Compound & Space group & Case & Method & Remark & Result \\
\hline
Ba$_{3}$Cu$_{2}$Sc$_{2}$O$_{5}$S$_{2}$ & No. 139 & - & r2SCAN & - & mean phonon frequency (Ba) 104 cm-1; mean phonon frequency (Cu) 80 cm-1; mean phonon frequency (Sc) 302 cm-1; mean phonon frequency (O) 359 cm-1; mean phonon frequency (S) 206 cm-1 \\
Sr$_{3}$Mn$_{2}$TaO$_{9}$ & No. 164 & - & r2SCAN+U and HSE06 & - & electronic permittivity 7.44; ionic permittivity 22.8; refractive index 2.73; birefringence 0.075; reflectance below the gap 0.215; electronic polarisability 29.3 Å³ per formula unit \\
Ga$_{7}$S$_{10}$ & No. 155 & at 600 K & r2SCAN & - & cubic forces at classical thermal displacements percent of harmonic 24; four phonon percent of heat carrying phonons scattering 12; tunnelling percent of conductivity 9 \\
wurtzite-derived Zn$_{2}$PN$_{3}$ & - & conduction electrons & HSE06 + SOC & - & Seebeck coefficient at 300 K (doping 1e+18 per cm³) -356 μV/K; Seebeck coefficient at 300 K (doping 1e+19 per cm³) -171 μV/K; Seebeck coefficient at 300 K (doping 1e+20 per cm³) -49 μV/K \\
Ca$_{2}$BiMnO$_{6}$ & No. 36 & - & r2SCAN+U & without LO-TO splitting & highest zone-center phonon 808 cm⁻¹ \\
CaMn$_{3}$V$_{4}$O$_{12}$ & No. 12 & XPS V 2p3/2 signal & r2SCAN+U & The crystal has few states at the Fermi level, so the lifted electron may raise that level in the supercell, and the energy with it. In r2SCAN such crystals' lines lay up to 0.8 eV above those with the electron taken out & binding energy from the Fermi level 514.72 eV \\
BaB$_{5}$O$_{7}$F$_{3}$ & No. 36 & - & r2SCAN & - & elastic constant (C11) 183 GPa; elastic constant (C12) 3.6 GPa; elastic constant (C13) 13.7 GPa; elastic constant (C22) 59.6 GPa; elastic constant (C23) 3.9 GPa; elastic constant (C33) 47.4 GPa \\
NiVO$_{4}$ & No. 12 & at 600 K & r2SCAN+U & - & lattice thermal conductivity 4.9 W/(m K); isotopically pure lattice thermal conductivity 4.9 W/(m K); lattice thermal conductivity in 100 nm grains 3.7 W/(m K); lattice thermal diffusivity 1.5 mm²/s; isochoric heat capacity 3.39 MJ/(m³ K); heat capacity weighted anharmonic linewidth percent of frequency 4.6 \\
cupric selenate & No. 15 & at 600 K & r2SCAN & - & frequency below which heat is carried (50%) 49 cm-1; frequency below which heat is carried (90%) 207 cm-1 \\
La$_{4}$Mn$_{5}$Si$_{4}$O$_{22}$ & No. 12 & - & r2SCAN+U & - & calculated band gap 1.24 eV \\
BaGaF$_{5}$ & No. 19 & at 300 K & r2SCAN & - & lattice thermal conductivity (a) 1.2 W/(m K); lattice thermal conductivity (b) 1.3 W/(m K); lattice thermal conductivity (c) 1.3 W/(m K) \\
CsLuS$_{2}$ & No. 194 & - & r2SCAN and r2SCAN+rVV10 & - & static dielectric constant 11.1 \\